Calculated properties

At the r²SCAN level, an O atom (bonded to 2 In and 2 Zn; 3.41 Å from the defect) at an O vacancy (charge +2; the missing O was bonded to 2 In, 1 Ga and 1 Zn; nearest metals Zn at 1.9 Å, Ga at 2.0 Å, In at 2.3 Å, In at 3.1 Å and In at 3.6 Å) in amorphous InGaZnO4 with a low mass density of 5.24 g cm⁻³ (remark: such values missed their lab check; a learned potential made the glass; includes a lasting rearrangement of the glass) shows a ¹⁷O NMR quadrupolar coupling parameter C_Q of -1.64 MHz and an electric field gradient asymmetry parameter of 0.65.